Formula & Symmetry & System & experiment & Functional & Remark & Result \\
\hline
trigonal BiGeTe3 & P-31m & - & - & GW (G₀W₀@r2SCAN) & - & calculated band gap 0.86 eV \\
Pd2Si3 & P63/mmc & - & - & r2SCAN+rVV10 & - & density of states within about 0.2 eV of the Fermi level 0.248 states/eV per atom \\
rhombohedral AlCo3Sc2 & R-3m & - & - & MS-B86bl & - & density of states within about 0.2 eV of the Fermi level 1.066 states/eV per atom \\
trigonal AsHgP & P3m1 & - & - & r2SCAN+rVV10+SOC & - & volume 24.8 Å³ per atom \\
tetragonal Mg2PRh2 & P4/mbm & - & - & PET-OMat-S (machine-learned potential) & - & lowest optical phonon at the zone centre (negative if imaginary) -128.7 cm⁻¹ \\
trigonal F6GaInMn & P312 & -3% biaxial strain in the (0001) plane & - & PBEsol & - & lowest optical phonon at the zone centre (negative if imaginary) 52.49 cm⁻¹ \\
trigonal S2Se4Sn2Zr & P3m1 & - & - & r2SCAN+D3(BJ) & - & volume 25.0 Å³ per atom \\
rhombohedral Bi2O4Sr3Te2 & R-3m & - & - & HSE06+D3(BJ) & - & lowest optical phonon at the zone centre (negative if imaginary) 20.29 cm⁻¹ \\
rhombohedral Al3Ga4InN8 & R3m & - & - & PBEsol & - & elastic constant C13 86.77 GPa; elastic constant C33 392.2 GPa; elastic constant C44 81.11 GPa; Poisson's ratio (Hill average) 0.274; Vickers hardness (empirical estimate) 14.74 GPa; longitudinal speed of sound in a polycrystal 7.699 km/s \\
Mg2ZnSe2Te & I-4m2 & - & - & PBEsol & - & elastic constant C13 40.94 GPa; elastic constant C33 62.44 GPa; elastic constant C44 18.93 GPa; Poisson's ratio (Hill average) 0.353; longitudinal speed of sound in a polycrystal 4.089 km/s; transverse speed of sound in a polycrystal 1.951 km/s \\
ZrSnS3Te & P3m1 & - & - & HSE06 & doubtful: it includes the strain energy of another functional's geometry & formation energy -0.90 eV per atom \\
tetragonal Bi2O2Se & I4/mmm & +3% biaxial strain in the (110) plane & - & WC & - & energy relative to the unstrained cell 15.88 meV/atom; mean in-plane stress, positive in tension 4.474 GPa \\
cubic CaKNaSn & F-43m & - & - & B1WC & - & volume 30.1 Å³ per atom \\
Y2ScGaN4 & Pmmm & - & - & PBEsol & - & bulk modulus 179 GPa \\
Cs2H2FBr3 & Fmm2 & - & - & PBEsol & - & hole mass (harmonic mean over directions) 1.037 m_e \\
monoclinic Hf3S8Zr & Pm & - & - & r2SCAN+D3(BJ) & - & highest zone-centre vibration of the computed cell 342.1 cm⁻¹; energy of mixing from HfS2 and ZrS2 in the R-3m structure 0.566 meV/atom \\
ZnMg3SeS3 & Pmm2 & - & - & PBEsol & - & mean electronic relative permittivity 4.766; long-wavelength refractive index (mean over directions) 2.183 \\
tetragonal BaFNaSe & P4/nmm & - & - & PBEsol & - & formation energy -2.37 eV per atom \\
monoclinic Bi2OS2 & C2/m & - & - & HSE06+D3(BJ) & - & lowest optical phonon at the zone centre (negative if imaginary) 37.17 cm⁻¹ \\
orthorhombic As5GaIn4 & Imm2 & -3% uniaxial strain along [100] & - & r²SCAN & - & lattice constant a 4.128 Å; lattice constant b 21.31 Å; lattice constant c 6.109 Å; density 5.585 g/cm³; mean distance to the nearest neighbour 2.555 Å; shortest distance from As to its first shell of neighbours 2.461 Å \\
hexagonal BiK3 & P63/mmc & - & - & HSE06@PBE & - & calculated smallest direct gap 0.608 eV \\
GeSi7C2 & R3m & -1% biaxial strain in the (0001) plane & - & PBEsol & - & volume 16.0 Å³ per atom \\
Cd3HgZn3Te7 & R3m & - & - & PBEsol & doubtful: the gap is so narrow that the bands may be inverted & mean electron effective mass 0.04 electron masses \\
tetragonal B4BiP2Sb & P-4m2 & - & - & PBEsol & - & lowest optical phonon at the zone centre (negative if imaginary) 87.09 cm⁻¹ \\
tetragonal BiLi3S4 & I-42m & - & - & LDA & - & calculated band gap 1.02 eV \\
monoclinic Co2RhSnY2 & C2/m & - & - & PBEsol & - & longitudinal speed of sound in a polycrystal 4.758 km/s; transverse speed of sound in a polycrystal 2.352 km/s; elastic Debye temperature 304.1 K \\
rhombohedral GaMnRu2 & R-3m & - & - & N12 & - & calculated band gap 0.00 eV \\
monoclinic GaIn2N4Sc & C2/m & +3% biaxial strain in the (010) plane & - & PBEsol & - & volume 12.0 Å³ per atom \\
tetragonal HfPdSc2 & P4/mmm & on the lattice of Sc2HfCu & - & vdW-DF3-opt2 & - & calculated band gap 0.00 eV \\
cubic GaLiPdTi & F-43m & - & - & BEEF-vdW & - & calculated smallest direct gap 1.121 eV \\
D022 Al3Ta & - & -1% biaxial strain in the (001) plane & - & MACE-MPA-0 (machine-learned potential) & - & lowest optical phonon at the zone centre (negative if imaginary) 181.2 cm⁻¹ \\
β′-MoO3 & P21/c & +2% biaxial strain in the (001) plane, other dimensions held & unstrained MoO3 (Pnma): highest zone-centre phonon = 1000 cm⁻¹ (298 K, b_u Mo-O1 stretch, infrared spectroscopy) & r²SCAN & without LO-TO splitting & highest zone-center phonon frequency 1032 cm⁻¹ \\